Simulation summary

Formula  Symmetry  Case  Method  Remark  Result
dissociative electron attachment to gas-phase NbI producing Nb⁻ and I  -  -  r2SCAN-D4//ωB97X-D3(BJ)  not checked against measurements; includes a large, rough spin-orbit shift; an atom's spin-orbit lowering may be too small  thermochemical threshold energy at 0 K 2.70 eV
m-hafnium oxide  -  N interstitial, total magnetic moment 0 μB for q = +1 and 1 μB for q = 0, metastable configuration at q = +1  HISS  this method missed its lab check  transition level above valence band (+1/0) 2.94 eV; transition level below conduction band (+1/0) 3.64 eV
S adatom on free-standing monolayer black phosphorus  -  -  rev-vdW-DF2  -  most stable charge with Fermi level in mid gap 0.00 e
reaction MoOCl3(g) + 3/2 H2(g) → Mo(s) + 1/2 O2(g) + 3 HCl(g)  -  -  RPBE//rev-vdW-DF2  this method missed its lab check, putting depositions too far uphill  electronic reaction energy 3.01 eV; reaction free energy with each gas at 1 bar (200 °C) 2.50 eV; reaction free energy with each gas at 1 bar (300 °C) 2.39 eV; reaction free energy with each gas at 1 bar (400 °C) 2.29 eV
SrTiO3 perovskite with 1 Mg on Ti sites and 1 oxygen vacancy per 4 f.u.  -  lowest-energy config. found, stress = 0, SG Pm, pseudocubic a ≤ b ≤ c, single domain, 0 K, const. strain  r2SCAN+rVV10 with PBEsol's Born charges and ε∞  this method missed its lab check; the cell is polar, so this may be a frozen ferroelectric's response; omits the quantum motion that keeps real SrTiO3 non-polar  permittivity between fields of ±1 MV/cm (along c) 121; polarization induced by 1 MV/cm (along c, in the stiffer sense) 10.57 μC/cm²; energy density stored at 1 MV/cm (along c, in the stiffer sense) 3.95 J/cm³; polarization induced by 1 MV/cm (along c, in the softer sense) 10.71 μC/cm²; energy density stored at 1 MV/cm (along c, in the softer sense) 3.87 J/cm³
electron-induced heterolytic cleavage of gas-phase NbH into the Nb cation and the H anion  -  -  ωB97M-V//ωB97X-D3(BJ)  not checked against measurements; an atom's spin-orbit lowering may be too small  thermochemical threshold energy at 0 K 8.49 eV
wurtzite gallium nitride  P63mc, #186  Fe atom occupying a Ga lattice site, charge -1, spin 2, about Cs symmetry, nucleus: Ga with 4 N at 1.90 to 1.96 Å, 3.19 Å from the atom with the most spin, mean of 2 alike  HSE  the isotropic part lacks core polarization  principal ⁶⁹Ga hyperfine value (smallest in size) 2.25 MHz; principal ⁶⁹Ga hyperfine value (middle in size) 2.97 MHz; principal ⁶⁹Ga hyperfine value (largest in size) 4.07 MHz
hydrogenated amorphous silicon nitride (SiN:H) with 20% H (modelled as Si44N62H26)  -  reaction Si-H + NH3 → Si-NH2 + H2 of one molecule with one Si-H bond, at the bond with the lowest transition state found  r2SCAN on r2SCAN+rVV10 geometries  barely checked against measurements; the glass is a bond-switching model; probably about 0.2 eV too low, to judge by coupled cluster on molecules  activation barrier (from the molecule's lowest state beside the bond) 1.48 eV
(In, Ta)-codoped t-Hf0.5Zr0.5O2 (P42/nmc) with dopants on 6.25% and 6.25% of cation sites, respectively  -  0 GPa, Hf14Zr14In2Ta2O64 quasirandom supercell, single configuration  r²SCAN  the same calculation in r2SCAN+rVV10 missed its lab check  energy relative to the polar Pca21 phase 52.8 meV per formula unit
an isolated pair of neutral Na and Os atoms  -  lowest electronic state found, head-on collision, by centre-of-mass energy  scalar-relativistic CCSD(T)  not checked against measurements; lacks spin-orbit coupling, which matters here  distance of closest approach (at 1 eV) 1.979 Å; distance of closest approach (at 3 eV) 1.811 Å; distance of closest approach (at 10 eV) 1.539 Å; distance of closest approach (at 30 eV) 1.273 Å; distance of closest approach (at 100 eV) 0.998 Å
titanium diboride  P6/mmm, #191  H interstitial, most stable position, H coordination: 1 B + 3 Ti, H source: H2(g)  PBEsol on rescaled r2SCAN geometries  not checked against measurements  solution energy (without zero-point energy) 1.24 eV; solution energy (with zero-point energy from r2SCAN) 1.36 eV
dissociative (e,2e) reaction of gas-phase YS yielding Y⁺ and atomic S  -  -  CCSD(T)//ωB97X-D3(BJ)  not checked against measurements; a ground state's spin is unsure  thermochemical threshold energy at 0 K 11.37 eV
HZO  Pc, #7  complex of a vacancy on the Hf sublattice and a H interstitial, polar orthorhombic phase, Hf and Zr in alternate (001) planes, charge -3, C1 symmetry, local vibrational mode: the highest of 2, mainly a stretch of O-H  r²SCAN  -  anharmonic fundamental wavenumber (along this mode alone) 3550 cm-1; anharmonic first-overtone wavenumber 6936 cm-1; anharmonic fundamental wavenumber (with D in place of H) 2617 cm-1; anharmonic H/D wavenumber ratio 1.357; anharmonic change of the wavenumber (from the harmonic one) -4.3 %
gas-phase reaction Si(OCH3)3(CH2CH2CH3) + Si(NH2)4 → Si(NH2)3(NHSi(OCH3)2(CH2CH2CH3)) + CH3OH  -  second reactant: a molecular model of an amino group; surface modeled: silicon nitride  ωB97X-D3(BJ)  -  Si-N distance (new bond in the first product) 1.71 Å; Si-N Mayer bond order (new bond in the first product) 1.17; Hirshfeld charge on the Si at the reaction site in the first product 0.50 e; H-O distance (new bond in the second product) 0.96 Å; H-O Mayer bond order (new bond in the second product) 0.98
amorphous organosilicate dielectric (SiCOH) averaging 0.33 methyl groups per silicon atom (simulated as Si30C10O55H30)  -  one HCl molecule, site of lowest insertion energy in one supercell, nearest atom of the unperturbed glass 2.85 Å from its center, tightest contact H–O 1.98 Å, thermal motion neglected  r2SCAN+rVV10  the glass is a bond-switching model  Bader charge of the molecule -0.02 e; bond length in the molecule 1.293 Å; largest displacement of an atom of the glass 0.16 Å; strain energy of the glass 0.02 eV
gas-phase ion-pair formation e⁻ + CF3C≡CF → CF3CC⁺ (rearranged) + F⁻ + e⁻  -  parent molecule: tetrafluoropropyne  B2GP-PLYP-D3(BJ)//ωB97X-D3(BJ)  not checked against measurements  thermochemical threshold energy at 0 K 12.42 eV
antiphase boundary on (1 1 1) with displacement vector 1/2[1 -1 0] in L12 Al3Lu  -  -  r²SCAN  -  radius of the largest interstitial hole, to the nearest nucleus 2.11 Å
amorphous GaZnO_x (Ga/Zn = 1/5)  -  Zn atom (bonded to 4 O; 3.81 Å from the defect) at an O vacancy holding one H (charge +1; as H on metal; the missing O was bonded to 1 Ga and 3 Zn; nearest metals Zn at 1.5 Å, Zn at 2.1 Å, Zn at 2.1 Å, Ga at 2.4 Å and Zn at 3.4 Å)  HSE06 on r2SCAN geometries  such values missed their lab check; a learned potential made the glass  quadrupole coupling C_Q of ⁶⁷Zn 24.4 MHz
gas-phase reaction Ti(CH3)2Cp2 → Ti(CH3)2Cp + Cp  -  -  a collision-limit estimate on r2SCAN-D4//PBE0-D3(BJ) with Lindemann falloff  not checked against measurements  log10 of an upper bound on the rate constant in s⁻¹ (300 °C, in 100 Pa of N2) -6.4
amorphous Al2O3 with 7.2 OH per nm²  -  MoO2Br2 adsorbed on a full inhibitor layer of bis(dimethylamino)dimethylsilane (bound by SiMe2(NMe2)2 + H* → SiC4H12N* + C2H7N; 1.8 per nm²), 1.11 nm² cell, gas at 10 Pa  transition-state theory on r2SCAN+rVV10  not checked against measurements; one patch of a glass that a learned potential made; the slab has a lower form; with estimated vibrations  log10 of the equilibrium fractional coverage by the intact molecule, ignoring reactions (400 °C) -4.2
gaseous InH2Et  -  name: ethyldihydridoindium  ωB97M-V without VV10//ωB97X-D3(BJ)  not checked against measurements  mean static electronic polarizability 9.76 Å³
cubic gallium phosphide  -  Cr atom occupying a Ga lattice site  r²SCAN  -  distance from the Cr atom to its nearest neighbour, P (charge -2) 2.36 Å; displacement of the Cr atom from the lattice site (charge -2) 0.04 Å
BaPt  P63/mmc, #194  r2SCAN-optimized geometry  LAK  -  ballistic conductance per area (across the (0001) plane) 0.155 ×10¹⁵ S/m²; ballistic conductance per area (across the (10-10) plane) 0.149 ×10¹⁵ S/m²; ballistic conductance per area (across the (11-20) plane) 0.149 ×10¹⁵ S/m²; ballistic conductance per area (across the (10-11) plane) 0.165 ×10¹⁵ S/m²
one potassium atom on an unsupported 1H-MoSe2 monolayer with a pair of selenium vacancies stacked directly above one another in the two faces  -  -  rev-vdW-DF2 on r2SCAN+rVV10 geometries  not checked against measurements; the highest hop lies on one face, not in the crossing; assumes that the spin changes freely  barrier to pass through the sheet from where it lands 5.16 eV
amorphous InGaZnO_x (In/Ga/Zn molar ratio 1/2/1)  -  Ga atom (bonded to 4 O; 3.46 Å from the defect) at an O vacancy holding one H (charge -1; as H on metal; the missing O was bonded to 1 In, 1 Ga and 1 Zn; nearest metals In at 2.0 Å, Zn at 2.1 Å, Ga at 2.6 Å, Ga at 3.2 Å and Zn at 3.5 Å)  LAK on r2SCAN geometries  such values missed their lab check; a learned potential made the glass; metals trap two of the electrons, and in HSE06 such forms are almost never as stable as charge +1; includes a lasting rearrangement of the glass  quadrupole coupling C_Q of ⁷¹Ga 18.8 MHz
beta-gallium oxide  -  Li interstitial, charge-state-specific ground-state geometry  r²SCAN  not checked against measurements  relaxation volume (charge +1, Fermi level at the valence band top) 5.9 Å³; relaxation volume (charge +1, Fermi level at the conduction band bottom) 13.1 Å³; slope of the formation energy with tensile biaxial strain in the (001) plane (charge +1, Fermi level at the valence band top) -147 meV/%; slope of the formation energy with tensile strain under uniaxial stress along [100] (charge +1, Fermi level at the valence band top) -92 meV/%
amorphous In-Ga-Zn oxide (In:Ga:Zn = 2:2:1)  -  Ga atom (bonded to 4 O at 1.85 to 1.89 Å), defect-free, quenched sample 7  r²SCAN  such values missed their lab check; a learned potential made the glass  quadrupole coupling C_Q of ⁷¹Ga 25.1 MHz; field-gradient asymmetry η 0.39
the aqueous cleavage of the Si-Si bond of SiH2-SiH2 in the ring SiH2(SiH2)3 (a cluster model of amorphous silicon) by F⁻  -  3 further explicit waters, etchant at 1 mol/L, associative path  ωB97M-V/SMD//B3LYP-D4  this method missed its lab check  electronic energy of the fourth transition state relative to the separated reactants (H transfer) -5.8 kJ/mol; electronic energy of the product complex relative to the separated reactants -137.1 kJ/mol
CuLi2Sn  F-43m, #216  r2SCAN-optimized geometry  LAK + Boltzmann transport with a constant mean free path  not checked against measurements  transverse orbital magnetoresistance Δρ/ρ (averaged over three axes, with field times mean free path at 100 T nm) 0.55 %; transverse orbital magnetoresistance Δρ/ρ (averaged over three axes, with field times mean free path at 1000 T nm) 20 %; longitudinal orbital magnetoresistance Δρ/ρ (averaged over three axes, with field times mean free path at 100 T nm) 0.44 %; longitudinal orbital magnetoresistance Δρ/ρ (averaged over three axes, with field times mean free path at 1000 T nm) 16 %
titanium disilicide  Fddd, #70  Si self-interstitial, a < b < c axis setting  PBEsol + transition-state theory with r2SCAN vibrations  the same calculation in r2SCAN missed its lab check on diffusion in compounds  log10 of the defect's own diffusion coefficient in cm²/s at 300 °C (along c) -5.5
gas-phase reaction Pt(MeCp)Me3 + HF → PtMe3F + MeCpH  -  -  transition-state theory on r2SCAN-D4//PBE0-D3(BJ)  not checked against measurements; the saddle lies below the separated products; the barrier from the reactants' complex may be much higher  log10 of the rate per molecule in s⁻¹ under 100 Pa of the co-reactant (200 °C) -2.5; log10 of the rate per molecule in s⁻¹ under 100 Pa of the co-reactant (300 °C) -0.5; log10 of the rate per molecule in s⁻¹ under 100 Pa of the co-reactant (400 °C) 0.3
gas-phase reaction GeCl(NH2)3 → Ge(NH2)3 + Cl  -  -  a collision-limit estimate on ωB97M(2)//PBE0-D3(BJ)  not checked against measurements  log10 of an upper bound on the high-pressure rate constant in s⁻¹ (200 °C) -29.2; log10 of an upper bound on the high-pressure rate constant in s⁻¹ (300 °C) -21.2; log10 of an upper bound on the high-pressure rate constant in s⁻¹ (400 °C) -15.5